Formula  Symmetry  Functional  Remark  ΔE<sub>f</sub> [eV per atom]
CaNi2Si2N  I4/mmm  MACE-MPA-0 (machine-learned potential)  -  -0.76
Si<sub>2</sub>GeSn  P3m1  vdW-DF3-opt1  -  0.12
Zn6S3SeTe2  P3m1  PET-OMAD-S (machine-learned potential)  -  -0.60
CsH<sub>2</sub>I  Pmmn  DFT (PBEsol)  -  -0.84
Ta3NbAsSb3  Cm  optB88-vdW  doubtful: it includes the strain energy of another functional's geometry  -0.02
MoKCl<sub>6</sub>  R-3  PET-OMat-S (machine-learned potential)  -  -1.33
Pt<sub>3</sub>Mo  I4/mmm  optB86b-vdW  -  -0.28
RhAg2  I4/mmm  vdW-DF2  -  0.18
GaHg<sub>2</sub>CuS<sub>4</sub>  I-42m  LAK  doubtful: it includes the strain energy of another functional's geometry  -0.41
In<sub>4</sub>BP<sub>5</sub>  I-4m2  r2SCAN meta-GGA  -  -0.14
GaAgPdPt  P4mm  PET-OMat-S (machine-learned potential)  -  -0.42
Zn<sub>4</sub>Pt<sub>3</sub>Pd  P4/mmm  N12  -  -0.60
In2GaBP4  Pmm2  r2SCAN meta-GGA  -  -0.21
V<sub>2</sub>CSn  R-3m  DFT-LDA  -  -0.37
Cu<sub>4</sub>Hg  I4/m  r2SCAN+SOC  doubtful: it includes the strain energy of another functional's geometry  0.07
Ca2PtPd  Fm-3m  DFT-LDA  -  -0.76